Computed values

## In3Ga5Se4S4 (P3m1), Br substituting for Se (site 2 of 4), 1 in 12
MS1 results
remark: doubtful: the moment doesn't fit the electron count, so bands are partly filled on this k-mesh
net spin moment of the cell: 0.875 μB
largest spin moment on one atom: 0.121 μB

## Ba2ZrGeO6 (Fm-3m), neutral Cu interstitial, 40-atom cell
r²SCAN+D3(BJ)-ATM results
remark: doubtful
net spin moment of the cell: 0.333 μB
largest spin moment on one atom: 0.047 μB